| Compound | Symmetry | System | Functional | Calculated minimum direct band gap [eV] |
|---|---|---|---|---|
| CaMg₂As₂ | P-3m1, no. 164 | (0001) in-plane biaxial strain of +1.6%, no out-of-plane cell relaxation | HSE06@PBE | 2.161 |